We ran r2SCAN+U on NaMgMn2O4 (P-1) and found that its separation of the two highest valence bands in the VBM spin channel is 0.34 eV. When Rb5Cl2F3 (C2/m) is calculated with r2SCAN+rVV10, the mean atoms-in-molecules (AIM) charge on Rb is 0.87 e, the mean atoms-in-molecules (AIM) charge on Cl is -0.85 e and the mean atoms-in-molecules (AIM) charge on F is -0.88 e. We ran r2SCAN on the Zr-Pt-Sn compound ZrPt9Sn2 (P4/mmm) (remark: metallic, and in good metals electrons carry most of the heat) and found that its K/G is 3.05, its speed of longitudinal sound waves is 4.27 km s⁻¹, its sound velocity vT (shear mode) is 2.04 km s⁻¹, its Debye velocity is 2.29 km s⁻¹, its Debye temperature θD is 269 K and its glass limit of κ_lat is 0.72 W m⁻¹ K⁻¹. We ran r2SCAN with spin–orbit coupling on Cu2P7 (copper phosphide) (C2/m) and found that its valence-band spin splitting Δv is 0.00 meV, its spin-splitting parameter α of the valence band is 0.00 eV Å, its conduction-band spin splitting is 0.00 meV and its spin-splitting parameter α of the conduction band is 0.00 eV Å. We ran r2SCAN on YMnNiC2 (yttrium manganese nickel carbide) (I-4m2) and found that its Im ε_inter at ħω = 0.5 eV is 27, its Im ε_inter at ħω = 0.75 eV is 23, its Im ε_inter at ħω = 1 eV is 23, its Im ε_inter at ħω = 1.25 eV is 23, its Im ε_inter at ħω = 1.5 eV is 20 and its Im ε_inter at ħω = 2 eV is 17. We ran r2SCAN on the Rh-Pd-Zn-Ga compound RhPdZnGa (P4mm) and found that its 450 nm reflectance is 43 %, its 550 nm reflectance is 48 %, its 633 nm reflectance is 51 % and its 650 nm reflectance is 52 %. We ran r2SCAN on Ti4CrSb2 (titanium chromium antimonide) (I4/mcm) and found that its density of states at the Fermi energy is 0.28 per eV per atom. We ran r2SCAN on K2PaNbO6 (P4mm) and found that its Nb 4d PDOS per atom integrated over occupied states is 2.6, its mean energy of the filled niobium 4d states measured from the valence band edge is -3.30 eV, its O 2p PDOS per atom integrated over occupied states is 4.8 and its mean energy of the filled oxygen 2p states measured from the valence band edge is -1.95 eV. When the Zr-Ni-In compound ZrNiIn (Pmma) is calculated with r2SCAN, the In 5p PDOS per atom integrated over occupied states is 2.4 and the occupied In 5p band center relative to the Fermi level is -2.99 eV. We ran r2SCAN on CuAmSe2 (copper americium selenide) (P3m1) and found that its product of resistivity and electron mean free path along the least favourable axis is 34.8 ×10⁻¹⁶ Ω m² and its current spin polarization is 100 %. We ran r2SCAN on CaRu2As2 (calcium ruthenium arsenide) (I4/mmm) and found that its stiffness matrix element C11 is 234 GPa, its stiffness matrix element C12 is 91.3 GPa, its stiffness matrix element C13 is 58.6 GPa, its stiffness matrix element C33 is 119 GPa, its stiffness matrix element C44 is 42.8 GPa and its stiffness matrix element C66 is 102 GPa. When the Ir-Pd-Al compound IrPdAl2 (P4/mmm) is calculated with r2SCAN, the plasma frequency is 6.66 eV, the Fermi velocity vF (rms) is 8.89 ×10⁵ m/s, the figure of merit ρ0λ is 10.3 ×10⁻¹⁶ Ω m², the plasma frequency along the direction where it is lowest is 5.28 eV, the largest principal plasma frequency is 7.25 eV and the ρλ along the most favorable axis is 8.71 ×10⁻¹⁶ Ω m². When Ba5(BO3)3Br (C2221) is calculated with r2SCAN, the mean atoms-in-molecules (AIM) charge on Ba is 1.60 e, the mean atoms-in-molecules (AIM) charge on B is 2.38 e, the mean atoms-in-molecules (AIM) charge on O is -1.60 e and the mean atoms-in-molecules (AIM) charge on Br is -0.77 e. When Sc2NiSi2 (scandium nickel silicide) (C2/m) is calculated with r2SCAN, the incompressibility is 125 GPa. When CaV3(P2O7)2 (P21/c) is calculated with r2SCAN+U, the electron effective mass mn* (density of states) is 0.55 mₑ, the effective density of states in the conduction band at 300 K is 1e+19 cm⁻³, the energy offset of the next same-spin conduction band is 0.29 eV, the hole DOS mass mdh is 24 mₑ, the valence band effective density of states Nv at 300 K is 2.9e+21 cm⁻³ and the separation of the two highest valence bands in the VBM spin channel is 0.00 eV. When the Ag-Zn-Al compound Ag12ZnAl6 (R-3) is calculated with r2SCAN, the incompressibility is 107 GPa. We ran r2SCAN+U on CuCr3O8 (copper chromium oxide) (C2/m) and found that its band-gap shift per unit pressure is -9.2 meV/GPa, its calculated hydrostatic deformation potential of the gap (dE_g/dlnV) is 0.51 eV, its calculated dE_g^dir/d ln V is 0.55 eV, its normalized volume derivative of the magnetic moment, (V/M)(dM/dV) is -0.64 and its K is 55.3 GPa. We ran r2SCAN+U on SnV3O8 (Cm) and found that its total ms (with SOC) is 3.00 μB per formula unit. We ran r2SCAN+rVV10 on Te3Se (Pmmn) and found that its Te 5s PDOS per atom integrated over occupied states is 1.9, its occupied Te 5s band center relative to the Fermi level is -11.52 eV, its Te 5p PDOS per atom integrated over occupied states is 3.9, its occupied Te 5p band center relative to the Fermi level is -3.42 eV, its Se 4p PDOS per atom integrated over occupied states is 4.3 and its occupied Se 4p band center relative to the Fermi level is -3.25 eV. We ran r2SCAN on Pb3TiO5 (lead titanium oxide) (P21) and found that its incompressibility is 25 GPa. We ran r2SCAN+rVV10 on RbCr2Se4 (C2/m) and found that its ΔEf is -0.94 eV/atom. We ran r2SCAN+U on NiFeSnO4 (nickel iron tin oxide) (Imma) and found that its atomic volume is 11.7 Å^3/atom. When Tl2AgScCl6 (thallium silver scandium chloride) (R-3) is calculated with HSE06, the calculated energy gap is 4.57 eV. When the Ru-Ir compound RuIr (P-6m2) is calculated with r2SCAN, the CIELAB lightness L* is 87, the a* (CIELAB colour) is -2, the CIELAB b* is 0.00 and the CIE 1976 a,b chroma is 2.